Task: estimate the r2SCAN+rVV10 result for RbPbCl3 (P63/mmc).
Answer: ΔE_f -1.67 eV per atom

Task: estimate the DFT (r2SCAN) result for CaLaO2 (Fd-3m).
Answer: ΔE_f -3.06 eV per atom

Task: estimate the DFT (r2SCAN) result for Cu3GeO5 (P63/mmc).
Answer: ΔE_f -0.83 eV per atom

Task: estimate the r2SCAN+rVV10 result for P2O5 (P21/m).
Answer: ΔE_f -2.13 eV per atom
Experimentally, P4O10 (hexagonal, R3c) has a formation enthalpy of -2984 kJ/mol (298 K).

Q: What does DFT (r2SCAN) give for Zr3Co4Si4 (I4/mmm)?
A: The ΔE_f is -0.77 eV per atom.

Task: estimate the DFT (r2SCAN) result for Ti3OsIr (P4mm) (ISPIN = 1).
Answer: ΔE_f -0.78 eV per atom

Task: estimate the r2SCAN+rVV10 result for TbSn3Bi5 (P3m1).
Answer: ΔE_f -0.13 eV per atom

Q: What does r2SCAN+rVV10 give for Ag2TeO2 (P21/c)?
A: The ΔE_f is -0.62 eV per atom.

Task: estimate the DFT (r2SCAN) result for ordered Hg0.25Zn0.75Se0.75S0.25 (R3m).
Answer: ΔE_f -0.70 eV per atom

Q: What does DFT (r2SCAN) give for LaSc3Si3 (Cc)?
A: The ΔE_f is -0.80 eV per atom.

Task: estimate the r2SCAN+U result for MnRuF5 (P-1).
Answer: ΔE_f -2.31 eV per atom

Task: estimate the r2SCAN+U result for Ti2Ge2O5 (P-4m2).
Answer: ΔE_f -2.48 eV per atom